Compound  Symmetry  System  Method  Remark  Result
Sn₂Rh₆Ti₃Ge  Immm, orthorhombic  -  PBEsol  -  density of states within about 0.4 eV of the Fermi level 0.526 states/eV per atom; shear modulus (Hill average) 77.01 GPa; Young's modulus (Hill average) 205.8 GPa; highest zone-centre vibration of the computed cell 266.9 cm⁻¹; energy of mixing from TiRh2Sn and TiRh2Ge in the I4/mmm structure -0.409 meV/atom; Poisson's ratio (Hill average) 0.336
(100) Al₄Ni₂PtIr surface  I4mm, tetragonal  film thickness 4.1 Å  r²SCAN  -  density of states within about 0.2 eV of the Fermi level 0.609 states/eV per atom
ordered Y₂Co₂In₀.₅Ga₀.₅  P4/m, tetragonal  -  HSE06  doubtful: it relaxed to a cell whose proportions differ from the given one's by over 8%  bulk modulus 64 GPa
ordered Mg₀.₇₅Cd₀.₂₅Se  P4̄3m, cubic  substitutional arsenic on the selenium site (AsSe), sublattice concentration 1/16  HSE06  doubtful: a missing or small moment may come from starting with too little spin, or none  theoretical gap between filled and empty levels 0.000 eV
Zn₂AuAg₃Mg₂Sr₂  C2, monoclinic  -  optB88-vdW  doubtful: it includes the strain energy of another functional's geometry  energy of formation -0.37 eV per atom
ordered Hf₀.₅Zr₀.₅Ge  R3̄m, rhombohedral  neutral missing hafnium atom (VHf), 52-atom cell, chemical potentials of the pure elements  HSE06  doubtful: it includes the strain energy of another functional's geometry  defect formation energy 4.58 eV
(001) Co₃Ru₂ surface  Immm, orthorhombic  film thickness 12.6 Å  r2SCAN+rVV10  -  net moment 1.57 μB per atom
(112̄0) BiHgAs surface  R3m, rhombohedral  film thickness 8.0 Å  r²SCAN  doubtful: it includes the strain energy of another functional's geometry  surface energy 0.10 J/m²
Al₂La₃  P4/mbm, tetragonal  substitutional zirconium on the lanthanum site (ZrLa) (6-fold site), sublattice concentration 1/18  PBEsol  -  density of states within about 0.4 eV of the Fermi level 1.250 states/eV per atom
Pd₄TiHf₂As₄  P1, triclinic  substitutional zirconium on the hafnium site (ZrHf) (15-fold site), sublattice concentration 1/6  SevenNet-0 (machine-learned potential)  -  substitution energy -0.21 eV
Cd4HgS4Se  R3m  (11-20) surface, 8.3 Å film  PBEsol  -  theoretical band gap 1.36 eV
ordered Ba₀.₅Ca₀.₅O  P4/mmm, tetragonal  -  LDA  -  bulk modulus 99 GPa
(110) In₃PtY₄ surface  P4/mmm, tetragonal  film thickness 12.5 Å  r²SCAN  -  surface energy 0.94 J/m²
NiPdMg₂  P4/mmm, tetragonal  -  r²SCAN  -  lattice constant a 4.207 Å; lattice constant c 3.332 Å
Zr₂Al₄C₅  R3̄m, rhombohedral  -  OFR2  -  density of states within about 0.4 eV of the Fermi level 0.148 states/eV per atom
LaCaSi₂  -  thin film exposing the (001) face, ≈13-Å-thick layer with the outermost Si substituted by Ge, indices in the ordered crystal's lattice basis  HSE06  -  theoretical band gap 0.00 eV